Relaxed structures from a DFT study of B on Al's site next to interstitial N in AlN (P63mc)

They can include metastable forms, forms that only their symmetry keeps from distorting, and reference structures, such as a clean host or a free molecule. Many lattices were held, and may come from another functional. Learned potentials proposed many of the starting structures, and made any amorphous part.

A supercell with the defect (35 Al, 1 B and 37 N atoms, charge -1), relaxed in r2SCAN:
73
Lattice="-7.7678 -2.6908 -4.9789 7.7678 2.6908 -4.9789 4.6607 -8.0725 4.9789" pbc="T T T"
N -1.551 -0.894 -8.065
N 1.499 -0.906 -8.052
Al -0.019 -1.809 -7.452
N -3.114 -1.772 -5.671
N -1.569 -4.473 -5.608
N 4.673 -4.474 -5.552
N 1.54 -4.49 -5.545
N -0.028 -1.827 -5.541
N 3.039 -1.806 -5.546
N 4.636 0.963 -5.547
Al 4.746 -0.946 -5.269
Al -3.14 -3.57 -5.146
Al 1.562 -6.284 -4.962
Al 4.665 -6.272 -4.969
Al 3.1 -3.586 -4.974
Al -1.577 -0.914 -4.989
Al 1.521 -0.902 -4.971
Al 6.212 1.794 -4.979
Al -0.043 -3.623 -4.922
N -3.453 -3.38 -3.366
N 4.673 -0.911 -3.189
N -4.644 -6.254 -3.077
N 1.577 -6.3 -3.065
N 4.66 -6.269 -3.067
N 7.747 -6.23 -3.065
N 3.097 -3.611 -3.083
N 6.214 -3.589 -3.073
N -1.568 -0.902 -3.085
N 1.497 -0.916 -3.078
N 7.786 -0.902 -3.075
N -1.483 -6.126 -2.983
N -0.091 -3.723 -2.99
Al 3.1 -1.793 -2.58
Al 4.646 0.887 -2.585
Al 0.017 -7.167 -2.466
Al 3.122 -7.187 -2.475
Al 6.216 -7.179 -2.494
Al -3.066 -7.092 -2.465
Al -4.664 -4.467 -2.473
Al 1.551 -4.513 -2.468
Al 4.668 -4.476 -2.472
Al 7.762 -4.464 -2.461
Al -0.057 -1.866 -2.475
Al -3.12 -1.788 -2.473
Al 6.208 -1.787 -2.537
Al 9.337 -1.782 -2.47
B -1.366 -4.597 -2.263
N -2.634 -3.859 -2.219
N 3.075 -1.802 -0.685
N -1.555 -9.873 -0.578
N 0.044 -7.218 -0.576
N 3.127 -7.179 -0.572
N 6.2 -7.177 -0.589
N -1.317 -4.621 -0.616
N 1.624 -4.498 -0.574
N 4.698 -4.462 -0.557
N 7.755 -4.454 -0.558
N 10.887 -4.478 -0.588
N -0.01 -1.814 -0.584
Al 0.018 -8.993 0.009
Al -1.501 -6.331 0.017
Al 1.571 -6.286 0.018
Al 4.67 -6.262 0.017
Al 7.745 -6.263 0.003
Al 0.075 -3.606 0.012
Al 3.139 -3.562 -0.003
Al 1.548 -0.912 -0.001
Al 6.229 -3.522 0.065
N 1.561 -6.269 1.92
N 7.73 -6.266 1.893
N 4.671 -6.231 1.918
Al 3.119 -7.169 2.491
Al 6.197 -7.185 2.498

A supercell with the defect (35 Al, 1 B and 37 N atoms, charge -1), relaxed in HSE06:
73
Lattice="-7.7678 -2.6908 -4.9789 7.7678 2.6908 -4.9789 4.6607 -8.0725 4.9789" pbc="T T T"
N -1.552 -0.895 -8.065
N 1.497 -0.905 -8.053
Al -0.02 -1.81 -7.452
N -3.114 -1.774 -5.669
N -1.57 -4.473 -5.608
N 4.673 -4.473 -5.551
N 1.539 -4.49 -5.543
N -0.028 -1.828 -5.539
N 3.04 -1.805 -5.548
N 4.636 0.963 -5.549
Al 4.75 -0.948 -5.279
Al -3.14 -3.57 -5.141
Al 1.562 -6.285 -4.962
Al 4.665 -6.271 -4.969
Al 3.1 -3.585 -4.974
Al -1.577 -0.914 -4.99
Al 1.521 -0.902 -4.971
Al 6.212 1.793 -4.979
Al -0.044 -3.625 -4.92
N -3.445 -3.385 -3.355
N 4.673 -0.911 -3.192
N -4.644 -6.254 -3.077
N 1.578 -6.301 -3.064
N 4.659 -6.268 -3.066
N 7.745 -6.229 -3.065
N 3.095 -3.61 -3.082
N 6.214 -3.588 -3.074
N -1.568 -0.901 -3.086
N 1.495 -0.918 -3.077
N 7.786 -0.903 -3.075
N -1.48 -6.118 -2.979
N -0.096 -3.73 -2.986
Al 3.101 -1.792 -2.58
Al 4.645 0.886 -2.585
Al 0.017 -7.166 -2.466
Al 3.122 -7.187 -2.475
Al 6.215 -7.179 -2.494
Al -3.065 -7.087 -2.464
Al -4.67 -4.467 -2.474
Al 1.55 -4.514 -2.467
Al 4.668 -4.475 -2.472
Al 7.761 -4.463 -2.461
Al -0.059 -1.87 -2.474
Al -3.122 -1.784 -2.473
Al 6.206 -1.787 -2.537
Al 9.337 -1.782 -2.469
B -1.362 -4.597 -2.264
N -2.631 -3.858 -2.227
N 3.076 -1.801 -0.684
N -1.556 -9.874 -0.578
N 0.045 -7.219 -0.575
N 3.127 -7.179 -0.572
N 6.2 -7.177 -0.588
N -1.313 -4.623 -0.627
N 1.625 -4.499 -0.574
N 4.7 -4.46 -0.556
N 7.754 -4.454 -0.557
N 10.887 -4.479 -0.588
N -0.011 -1.815 -0.584
Al 0.018 -8.994 0.008
Al -1.499 -6.33 0.015
Al 1.571 -6.286 0.019
Al 4.67 -6.261 0.017
Al 7.745 -6.264 0.003
Al 0.075 -3.608 0.01
Al 3.139 -3.562 -0.003
Al 1.547 -0.912 -0.003
Al 6.23 -3.52 0.067
N 1.561 -6.269 1.921
N 7.729 -6.266 1.893
N 4.672 -6.228 1.919
Al 3.12 -7.168 2.491
Al 6.197 -7.185 2.498

A supercell with the defect (35 Al, 1 B and 37 N atoms, charge -1), relaxed in PBEsol:
73
Lattice="-7.7678 -2.6908 -4.9789 7.7678 2.6908 -4.9789 4.6607 -8.0725 4.9789" pbc="T T T"
N -1.551 -0.894 -8.065
N 1.499 -0.907 -8.051
Al -0.021 -1.811 -7.45
N -3.115 -1.772 -5.676
N -1.568 -4.474 -5.612
N 4.673 -4.473 -5.552
N 1.539 -4.489 -5.543
N -0.029 -1.83 -5.538
N 3.04 -1.803 -5.542
N 4.635 0.963 -5.542
Al 4.752 -0.949 -5.27
Al -3.138 -3.571 -5.152
Al 1.563 -6.285 -4.962
Al 4.665 -6.271 -4.968
Al 3.101 -3.586 -4.975
Al -1.58 -0.915 -4.989
Al 1.518 -0.901 -4.971
Al 6.214 1.794 -4.979
Al -0.043 -3.625 -4.919
N -3.445 -3.384 -3.364
N 4.674 -0.912 -3.199
N -4.644 -6.252 -3.076
N 1.578 -6.302 -3.064
N 4.66 -6.267 -3.065
N 7.747 -6.229 -3.063
N 3.095 -3.612 -3.083
N 6.213 -3.588 -3.074
N -1.569 -0.901 -3.085
N 1.49 -0.918 -3.076
N 7.786 -0.903 -3.075
N -1.479 -6.109 -2.978
N -0.103 -3.735 -2.985
Al 3.099 -1.792 -2.587
Al 4.644 0.887 -2.592
Al 0.016 -7.167 -2.466
Al 3.123 -7.187 -2.473
Al 6.216 -7.18 -2.495
Al -3.063 -7.085 -2.466
Al -4.668 -4.467 -2.47
Al 1.55 -4.514 -2.468
Al 4.668 -4.475 -2.47
Al 7.761 -4.462 -2.46
Al -0.062 -1.873 -2.476
Al -3.121 -1.784 -2.468
Al 6.207 -1.787 -2.539
Al 9.338 -1.781 -2.469
B -1.356 -4.6 -2.268
N -2.631 -3.858 -2.225
N 3.075 -1.801 -0.69
N -1.556 -9.874 -0.575
N 0.045 -7.221 -0.575
N 3.127 -7.179 -0.57
N 6.198 -7.178 -0.589
N -1.313 -4.623 -0.631
N 1.627 -4.499 -0.574
N 4.702 -4.46 -0.554
N 7.753 -4.454 -0.556
N 10.888 -4.478 -0.588
N -0.01 -1.815 -0.584
Al 0.019 -8.997 0.01
Al -1.5 -6.332 0.016
Al 1.57 -6.286 0.019
Al 4.669 -6.26 0.017
Al 7.741 -6.263 0.003
Al 0.077 -3.606 0.011
Al 3.141 -3.559 -0.003
Al 1.549 -0.913 -0.002
Al 6.23 -3.519 0.07
N 1.561 -6.268 1.922
N 7.724 -6.266 1.894
N 4.672 -6.225 1.92
Al 3.121 -7.168 2.49
Al 6.194 -7.186 2.5

A supercell with the defect (35 Al, 1 B and 37 N atoms, charge -1), relaxed in RPBE:
73
Lattice="-7.7678 -2.6908 -4.9789 7.7678 2.6908 -4.9789 4.6607 -8.0725 4.9789" pbc="T T T"
N -1.55 -0.894 -8.065
N 1.497 -0.908 -8.05
Al -0.021 -1.811 -7.449
N -3.114 -1.771 -5.679
N -1.568 -4.474 -5.612
N 4.673 -4.474 -5.552
N 1.539 -4.49 -5.543
N -0.029 -1.83 -5.537
N 3.04 -1.804 -5.539
N 4.635 0.963 -5.539
Al 4.751 -0.948 -5.264
Al -3.139 -3.57 -5.158
Al 1.563 -6.285 -4.962
Al 4.666 -6.271 -4.968
Al 3.101 -3.587 -4.975
Al -1.58 -0.915 -4.989
Al 1.517 -0.901 -4.971
Al 6.214 1.795 -4.979
Al -0.042 -3.625 -4.919
N -3.456 -3.378 -3.375
N 4.673 -0.912 -3.199
N -4.644 -6.253 -3.076
N 1.578 -6.302 -3.063
N 4.66 -6.267 -3.065
N 7.747 -6.228 -3.061
N 3.096 -3.613 -3.083
N 6.213 -3.588 -3.073
N -1.569 -0.901 -3.085
N 1.49 -0.918 -3.077
N 7.787 -0.903 -3.074
N -1.479 -6.113 -2.979
N -0.1 -3.733 -2.987
Al 3.098 -1.793 -2.589
Al 4.644 0.888 -2.594
Al 0.016 -7.168 -2.466
Al 3.124 -7.187 -2.473
Al 6.216 -7.18 -2.495
Al -3.063 -7.086 -2.467
Al -4.667 -4.466 -2.47
Al 1.551 -4.514 -2.468
Al 4.668 -4.475 -2.469
Al 7.761 -4.461 -2.46
Al -0.061 -1.872 -2.476
Al -3.121 -1.786 -2.467
Al 6.208 -1.787 -2.539
Al 9.339 -1.781 -2.469
B -1.356 -4.6 -2.269
N -2.632 -3.855 -2.225
N 3.074 -1.803 -0.693
N -1.555 -9.875 -0.574
N 0.045 -7.222 -0.574
N 3.128 -7.179 -0.569
N 6.198 -7.178 -0.589
N -1.314 -4.622 -0.624
N 1.627 -4.499 -0.573
N 4.702 -4.46 -0.554
N 7.754 -4.453 -0.556
N 10.888 -4.478 -0.589
N -0.01 -1.815 -0.584
Al 0.02 -8.997 0.011
Al -1.501 -6.333 0.017
Al 1.57 -6.286 0.019
Al 4.67 -6.261 0.018
Al 7.741 -6.262 0.002
Al 0.078 -3.605 0.012
Al 3.141 -3.559 -0.003
Al 1.549 -0.914 -0.001
Al 6.23 -3.52 0.069
N 1.561 -6.268 1.922
N 7.724 -6.266 1.893
N 4.672 -6.226 1.92
Al 3.121 -7.168 2.49
Al 6.194 -7.187 2.5
